First-principles data

1. interstitial C at the metastable form of the coincidence interface of Si-terminated NiSi2(111) with N-terminated TiN(111), one solute atom per 0.88 nm², matched at 7:12 surface cells, rotated by 10.9°, TiN strained by -2.8% and -2.8%: PBEsol (remark: the same calculation in r2SCAN missed its lab check; an idealized interface, with no sites tried inside the TiN; the clean interface may be only metastable; the fracture surfaces are metastable; the conductor would break within itself first) Rice-Wang change in the work of separation per solute atom (negative if embrittling) (solute on the NiSi2 fracture surface) 0.44 eV
2. amorphous In-Zn oxide (In:Zn = 2:1), In atom (bonded to 6 O; 3.61 Å from the defect) at an O vacancy with one H 2.8 Å away (charge -1; as H on metal; the missing O was bonded to 3 In; the metals nearest to the vacant site are In at 1.4 Å, Zn at 2.0 Å, Zn at 2.4 Å, In at 2.5 Å and Zn at 3.2 Å): LAK on r2SCAN geometries (remark: such values missed their lab check, which had only other elements; a learned potential made the glass; the structure isn't a minimum in HSE06; it may ionize in a larger cell; metals trap two of the electrons, and in HSE06 such forms are almost never as stable as charge +1; the sign means little, as η is near 1) quadrupole coupling C_Q of ¹¹⁵In 162 MHz
3. gaseous Si(CF3)F, name: fluoro(trifluoromethyl)silicon: G0W0@ωB97X-D3(BJ)//ωB97X-D3(BJ) binding energy of occupied level 7 (counted from the highest, with levels of like energy grouped) 20.0 eV
4. wurtzite aluminum nitride [P6_3mc], C_i center, charge +2: PBEsol (partly with r2SCAN force constants) + T-matrix (remark: not checked against measurements; the defect's scattering is probably a little low; a charged defect's resonance can depend on the cell's size; from a small supercell, whose images affect the defect strongly) lowest resonant phonon-scattering frequency (sharp or broad, from the scattering phase shifts) 4.1 THz
5. Si2H6 adsorbed on Ru/Si-terminated CsCl-type RuSi(110) precovered with 7.2 Cl per nm², 0.97 nm² cell: rev-vdW-DF2 (remark: this method missed its lab check on clean surfaces; the surface itself rearranges; the layer rearranges into a higher form than its reference, and a lower one may exist; an adsorbate has partly split; it may split as it lands) change in adsorption energy from the clean surface (positive if weaker) 1.03 eV
6. planar-constrained hexagonal h-AlN with 8.33% of the cations replaced by Mg and 8.33% by Si, clamped to the wurtzite phase's (0001) plane at +3% biaxial strain, one quasi-random Al40Mg4Si4N48 cell: PBEsol (remark: the same calculation in HSE06 missed its lab check) calculated band gap (counting any defect levels) 3.07 eV
7. aqueous cleavage of the Ge-H bond of Ge(GeH3)3-H (a cluster model of germanium) by HF with H3O⁺, 3 further explicit waters, etchant at 1 mol/L, its parts already together, direct path with no adduct: ωB97M-V/C-PCM//B3LYP-D4 (remark: this method missed its lab check; the change with temperature is unreliable; ωB97M-V's barriers for Ge and SiGe are far above those from measured etch rates) log10 of the Eyring rate per bond in s⁻¹ (80 °C, 1 mol/L of preassociated etchant) -9.8
8. θ-Al2O3 [C2/m], Mg on Al's site next to N on O's site, in its lowest form at each charge: HSE06 (remark: a charge isn't stable at this strain; not checked against measurements) change in formation energy at -2% biaxial strain in the (001) plane (charge 0) 696 meV
9. ScAl [Pm-3m], Ru migration by the vacancy mechanism, starting from Ru on Sc's site and a vacancy of Sc, whose lowest pair has Ru moved to Al's site: r2SCAN Bader charge of Ru (in the lowest state) -2.17 e, magnetic moment of Ru (in the lowest state) 0 μB, relaxation volume (in the lowest state) -23.5 Å³, shortest Ru-Al distance (in the lowest state) 2.72 Å, shortest Ru-Sc distance (in the lowest state) 2.81 Å
10. HfZrO4 [Pc], Sc on Hf's site next to a vacancy of O, on the O site with 2 Hf + 1 Zr neighbours at a mean 2.11 Å, net spin 0 μB at charge +1 and 1 μB at charge 0: HSE06 mass-weighted displacement ΔQ between the charge states (+1/0) 2.83 amu^½ Å, largest displacement of an atom between the charge states (+1/0) 0.20 Å
11. hexagonal La2O3(0001) hydroxylated to 10.0 OH groups per nm², band of the rock of CH3 bonded to Si (mixed with the antisymmetric Si-C stretch of CH3 bonded to Si; the lower in wavenumber of 2 such; 2 modes per cell) at the reacting site after the step O-H* + SiMe3(NMe2) → O-SiMe3* + HNMe2, 1.2 nm² cell: rev-vdW-DF2 (remark: not checked against measurements; one of several forms of this termination; the product may have lower forms) infrared intensity (per cell, field normal to the surface) 0.8 km/mol
12. ZrSi2 (zirconium disilicide) [Cmcm], Na_Si center, the lowest of the inequivalent sites, rich limits set by the pure elements or spontaneous vacancies, ignoring other compounds: RPBE on r2SCAN geometries (remark: not checked against measurements) solution energy (Zr-rich, Na from bulk Na) 1.08 eV, solution energy (Si-rich, Na from bulk Na) 1.91 eV
13. elementary step Mo(HBr)(NH)Br* → Mo(NH)Br* + HBr* on the Mo/N termination of β-Mo2N(001): harmonic transition-state theory on RPBE//rev-vdW-DF2 log10 of the backward rate constant in s⁻¹ (300 °C, per site at unit coverages) 5.0
14. a-In-Zn-O (cation ratio In:Zn = 1:3), Zn atom (bonded to 4 O at 1.90 to 2.03 Å) (the 4th highest in coupling of 4 such), defect-free, quenched sample 5: r2SCAN (remark: such values missed their lab check; a learned potential made the glass) quadrupole coupling C_Q of ⁶⁷Zn -22.8 MHz, field-gradient asymmetry η 0.55
15. WSi2 [I4/mmm], Si on W's site paired with one W vacancy: r2SCAN (remark: not checked against measurements; may not be converged with the cell's size) binding energy (positive if they attract) (W vacancy and Si on W's site) 0.44 eV
16. a-InGaZnO (In:Ga:Zn = 3:1:2), interstitial H (charge 0; as H on metal; nearest metals Zn at 1.9 Å, In at 2.0 Å, Ga at 2.6 Å, In at 2.9 Å and Zn at 3.0 Å): HSE06 (remark: not checked against measurements; a learned potential made the glass; the structure isn't a minimum in HSE06) energy relative to the mean of the two neighbouring charge states (positive if this form is never stable, counting only the hydride at -1) 2.46 eV
17. H2O2 + SiF2(OH)(NHSiH3) reaction yielding SiH3(NH2) + SiF2(OH)(OOH) in water, undissociated molecules at 1 mol/L in pure water, no explicit solvent: LC-ωPBE-D3(BJ)/SMD//B3LYP-D4 (remark: checked against only a few measurements) Gibbs energy of reaction at 25 °C 9.9 kJ/mol
18. a-InGaZnO (In:Ga:Zn = 3:2:1), In atom (neighbours O at 2.13, 2.17, 2.17 and 2.22 Å; H at 1.79 Å; nearest metal In at 3.25 Å; 1.79 Å from the defect) at an O vacancy holding one H (charge -1; as H on metal; the missing O was bonded to 2 In, 1 Ga and 1 Zn; nearest metals Ga at 2.1 Å, In at 2.1 Å, Zn at 2.5 Å, In at 2.5 Å and In at 3.6 Å): LAK ΔSCF on r2SCAN geometries (remark: not checked against measurements; a learned potential made the glass; metals trap two of the electrons, and in HSE06 such forms are almost never as stable as charge +1; includes a lasting rearrangement of the glass; without the cell's charged background, about 0.2 eV higher per unit of positive charge) core-level In 3d binding-energy shift (relative to its element's mean in the defect-free film) -0.26 eV
19. In on As's site near the interface of HfO2 on In-terminated InAs(001), 5.0 Å into the InAs from interface 2, the lower cation-terminated (001) face of InAs against HfO2, at a site bonded to 4 In: r2SCAN (remark: one site in one model; shallow levels aren't counted) stable charge across the gap of InAs 1 e
20. TaN [P-6m2], Os migration by the vacancy mechanism, on Ta's site, paired with a vacancy of Ta: optB86b-vdW on r2SCAN geometries (remark: not checked against measurements; activation energies built on it missed their lab check) migration barrier (within the (001) plane) 4.26 eV, upper bound on the migration barrier (in all three dimensions) 4.97 eV, top of the highest hop in which the guest moves (above the lowest guest-vacancy pair) 3.70 eV
21. zircon-type ZrSiO4, nearest-neighbor V_Zr–H_i pair, charge -1, C1 symmetry, local vibrational mode: the 2nd highest of 3, mainly a stretch of Si-O, in a phonon gap: PBEsol at r2SCAN's lattice (remark: its lab check passed, but had no case like this) harmonic wavenumber 745 cm-1
22. the reaction 28/5 CuAl(s) + [CuCl]4(g) → 16/15 Cu9Al4(s) + 2/3 [AlCl3]2(g): RPBE//rev-vdW-DF2 (remark: this method missed its lab check, putting depositions too far uphill) electronic reaction energy -4.71 eV, reaction free energy with each gas at 1 bar (200 °C) -4.26 eV, reaction free energy with each gas at 1 bar (300 °C) -4.17 eV, reaction free energy with each gas at 1 bar (400 °C) -4.09 eV
23. shorted capacitor of tetragonal (P42/nmc) Hf0.5Zr0.5O2 (100) between RuAl(110) electrodes, 8 cation planes thick, ordered alloy, clamped to the polar phase's lattice, pseudocubic indices, fourfold axis in the plane along the polar phase's long axis, CsCl-type RuAl strained to fit the film, abrupt single-domain model, at the wider of its two interfaces: r2SCAN+rVV10 (remark: not checked against measurements) areal density of contacts from the film's Hf to the electrode's Ru 6.3 per nm², shortest length of contacts from the film's Hf to the electrode's Ru 2.72 Å, mean length of contacts from the film's Hf to the electrode's Ru 3.16 Å, areal density of contacts from the film's Zr to the electrode's Ru 7.6 per nm², shortest length of contacts from the film's Zr to the electrode's Ru 2.73 Å, mean length of contacts from the film's Zr to the electrode's Ru 3.15 Å
24. bixbyite indium oxide [Ia-3], nearest-neighbor Mg_In–Zr_In pair, charge +1, spin 1/2, on the In site with 6 O at a mean 2.18 Å and the In site with 6 O at a mean 2.19 Å, about C1 symmetry, nucleus: O with 1 Mg at 2.19 Å and 2 In at 2.19 to 2.29 Å, with the most spin: PBEsol on HSE06 geometries isotropic ¹⁷O hyperfine coupling a -21.6 MHz, axial ¹⁷O hyperfine coupling b (A∥ = a + 2b) -76.1 MHz, quadrupole coupling eQVzz/h of ¹⁷O -8.20 MHz, net spin on the atom (in its Voronoi cell) 0.519 electrons
25. a-Ga-Zn-O (cation ratio Ga:Zn = 2:1), O atom (bonded to 3 Ga; 3.05 Å from the defect) at an O vacancy holding one H (charge +1; as H on metal; the missing O was bonded to 3 Ga; nearest metals Ga at 1.8 Å, Ga at 1.9 Å, Ga at 2.8 Å, Ga at 3.5 Å and Ga at 3.7 Å): r2SCAN (remark: such values missed their lab check; a learned potential made the glass; includes a lasting rearrangement of the glass; the sign means little, as η is near 1) quadrupole coupling C_Q of ¹⁷O 5.25 MHz, field-gradient asymmetry η 0.95
26. TiN(111) with the next N layer sites fully taken by O and one third of the O capped with H, band of the bend of OH bonded to three Ti (mixed with the symmetric Ti-O stretch of O bonded to three Ti; the higher in wavenumber of 2 such; 3 modes per cell), 0.9 nm² cell: r2SCAN+rVV10 (remark: not checked against measurements; an idealized termination) infrared intensity (per cell, field normal to the surface) 0.0 km/mol
27. pristine (111) facet of Al, ordered monolayer of the phosphonic acid C11H23O3P (R-PO(OH)2 → RPO3H* + ½ H2, R = undec-10-enyl), 4.15 molecules per nm², 2 per cell: optB88-vdW on rev-vdW-DF2 geometries (remark: not checked against measurements; a thicker slab binds a little more weakly) reaction energy per molecule (from the uncoated surface and the gas, negative if favourable) -3.82 eV
28. rock-salt lead sulfide, Pd_i center: r2SCAN+rVV10 with HSE06 band edges (remark: a lower state may be missing; a further charge may be stable; this method missed its lab check) only stable charge 0.00 e
29. α-quartz SiO2(0001) slab with 9.7 F per nm², in which 2.8 O per nm² had each been exchanged for 2 F, reaction O(surface) + F2(g) → 2 F(surface) + 1/2 O2(g), 1.44 nm² cell: RPBE//r2SCAN+rVV10 (remark: not checked against measurements) mean reaction energy (from zero up to this coverage) -3.70 eV
30. aqueous conversion of [Zr(C4H5NO4)(OH)2(H2O)2] (pentagonal bipyramidal, singlet, ligand bound by 1 amine N and 2 carboxyl O) to [Zr(C4H5NO4)(OH)2(H2O)] (octahedral, singlet, ligand bound by 1 amine N and 2 carboxyl O), balanced by liquid water; ligand, in any protonation state: iminodiacetate: ωB97M-V/SMD//B3LYP-D4 with no outer waters (remark: not checked against measurements) standard Gibbs energy change at 25 °C 9.5 kJ/mol
31. rhombohedral bismuth selenide, Fe_Bi center: r2SCAN+rVV10 with HSE06 band edges (remark: this method missed its lab check on levels) zero phonon line (hole capture at charge -1) 0.61 eV, relaxation energy (hole capture at charge -1) 0.16 eV, mean phonon energy (hole capture at charge -1) 18 meV, lower bound on the Huang Rhys factor (hole capture at charge -1) 8.9, classical barrier to nonradiative capture (hole capture at charge -1) 0.32 eV, emission width at 300 K (hole capture at charge -1) 0.22 eV
32. GaP (space group F-43m) doped with Te to 1.5×10²¹ cm⁻³ (6.25% substitution of P), periodic array of neutral dopants, at the undoped r2SCAN lattice, no spin-orbit coupling: HSE06 on r2SCAN geometries (remark: this method missed its lab check; the sampled k-points may miss some valleys) optical effective mass (undoped host with as many electrons in jellium) 0.405 m_e, unscreened plasma energy (undoped host with as many electrons in jellium) 2.29 eV